DFT results

crystal, symmetry, system, functional, remark, result
ZrTaC, "R3m, No. 160", -, DFT (r2SCAN), -, cell volume per atom 15.4 Å^3/atom
Ga5AlN6, Cmmm, +1% biaxial strain in the (001) plane, MS-B86bl, -, cell volume per atom 9.5 Å^3/atom
In2BiSe, "R-3m, No. 166", on the lattice of In2BiTe, DFT-LDA, -, density of electronic states g(E) within roughly 0.2 eV on either side of the Fermi level 0.445 states/eV per atom; average band velocity magnitude at EF 8.195 10⁵ m/s
Pt6MgAl, "Fm-3m, No. 225", -, HISS, -, longitudinal acoustic velocity (polycrystalline average) 4.638 km s⁻¹; polycrystalline transverse sound velocity 2.417 km s⁻¹; Debye temperature (elastic) 329.0 K
Zr2TiSiO8, "Imm2, No. 44", on the lattice of Zr2TiGeO8, DFT (r2SCAN), -, calculated minimum direct energy gap 2.695 eV
InSn, "P4/mmm, No. 123", +2% uniaxial strain along [100], optPBE-vdW, -, density of electronic states g(E) within roughly 0.2 eV on either side of the Fermi level 0.560 states/eV per atom; average band velocity magnitude at EF 10.38 10⁵ m/s
NiAl2, "Cmmm, No. 65", -, optB86b-vdW, -, density of electronic states g(E) within roughly 0.2 eV on either side of the Fermi level 0.413 states/eV per atom
pyrite-type PtBi2, Pa-3, -, HISS, -, density of electronic states g(E) within roughly 0.4 eV on either side of the Fermi level 0.237 states/eV per atom
Hf2Ti3Ir, R-3m, -, SevenNet-0 (machine-learned potential), -, G_VRH 17.40 GPa; Young's modulus (Voigt–Reuss–Hill average) 50.17 GPa; elastic stiffness constant C11 145.6 GPa; elastic stiffness constant C12 123.6 GPa; elastic stiffness constant C13 146.7 GPa; elastic stiffness constant C33 245.3 GPa
Fr2LuAgBr6, "Fm-3m, No. 225", -, DFT (r2SCAN), -, a-axis lattice constant 11.22 Å; ρ 5.682 g/cm³; mean nearest-neighbour distance 2.999 Å; minimum first-shell coordination distance d_min of Ag 2.869 Å; longest Ag–neighbour distance in the first coordination sphere 2.869 Å
half-Heusler YNiBi, F-43m, at 8 GPa, PET-MAD-S 1.6 (machine-learned potential), -, cell volume per atom 20.7 Å^3/atom
Al2CO, "R-3m, No. 166", +2% biaxial strain in the (11-20) plane, DFT (r2SCAN), -, elastic strain energy 10.42 meV per atom; average of the two in-plane principal stresses (tension taken as positive) 8.088 GPa
Ga2S2Te, "I4_1md, No. 109", +1.5% biaxial strain in the (110) plane, DFT (r2SCAN), -, lowest optical phonon frequency at Γ (imaginary shown as negative) 50.98 cm-1; direction-averaged optical dielectric constant 5.730; long-wavelength index of refraction (isotropic average) 2.394
Ag2Ga2TeSe3, C2, on the lattice of Ag2Al2TeSe3, evGW0@r2SCAN, -, calculated bandgap 1.36 eV
Mg2CdZnSe4, "P-4m2, No. 115", +1% biaxial strain in the (110) plane, DFT (PBEsol), -, elastic strain energy 0.756 meV per atom; average of the two in-plane principal stresses (tension taken as positive) 0.468 GPa
CaCu2SiO4, "I-42m, No. 121", -, DFT (r2SCAN), without LO-TO splitting, top zone-centre optical mode 881 cm-1